DFT results

## iron palladium [#221], P = 1.5 GPa
AM05 results
remark: not the ground state
N(E) within ~0.2 eV of EF: 1.510 states/eV per atom
avg. Fermi velocity vF: 2.615 10⁵ m/s
spin polarization around the Fermi energy: -87.18 %
maximum atom-resolved spin moment: 3.017 μB
measured: FePd (CuAuI type, P4/mmm) at ambient pressure: ordered moment = 2.85 μB (for Fe)

## NiPdZn2 [#123], -0.8% [110] uniaxial strain
GGA-PBEsol results
N(E) within ~0.2 eV of EF: 0.464 states/eV per atom
avg. Fermi velocity vF: 5.331 10⁵ m/s

## Al3Ir [#166], -2.4% [1-100] uniaxial strain
r2SCAN meta-GGA results
N(E) within ~0.2 eV of EF: 0.356 states/eV per atom
strain energy: 5.906 meV atom⁻¹
stress along the uniaxial loading direction (positive for tension): -5.322 GPa

## GeSi5W3 [#8], (010)-plane biaxial strain: -2%
GGA-PBE results
remark: doubtful
N(E) within ~0.2 eV of EF: 0.091 states/eV per atom

## C2GeSi2 [#160], P = 1.5 GPa
DFT-LDA results
N(E) within ~0.2 eV of EF: 0.223 states/eV per atom

## HfNbPtSe6 [P3m1]
r2SCAN meta-GGA results
N(E) within ~0.2 eV of EF: 0.299 states/eV per atom

## Hf2N5NbZr2 [#166]
WC results
N(E) within ~0.2 eV of EF: 0.311 states/eV per atom

## bcc iron [#229]
DFT-LDA results
N(E) within ~0.2 eV of EF: 0.976 states/eV per atom
avg. Fermi velocity vF: 4.102 10⁵ m/s
spin polarization around the Fermi energy: 43.89 %
maximum atom-resolved spin moment: 2.117 μB
measured: ordered moment = 2.2 μB (for Fe, polarized neutron diffraction)

## Pt3Se4Te2, sheet, -1% biaxial strain in its plane
GGA-PBEsol results
N(E) within ~0.2 eV of EF: 0.269 states/eV per atom
strain energy: 2.600 meV atom⁻¹
mean in-plane stress (σxx + σyy)/2 (negative in compression): -2.676 N/m

## ordered Ba0.5Sr0.5Bi3 [#123], -3% [100] uniaxial strain
WC results
N(E) within ~0.2 eV of EF: 0.541 states/eV per atom

## ordered Sn0.3Si0.7 [#160], (0001)-plane biaxial strain: -3%
GGA-PBE results
remark: doubtful
N(E) within ~0.2 eV of EF: 0.096 states/eV per atom

## B3N4Sb [#44], P = 3 GPa
rVV10 results
N(E) within ~0.2 eV of EF: 0.210 states/eV per atom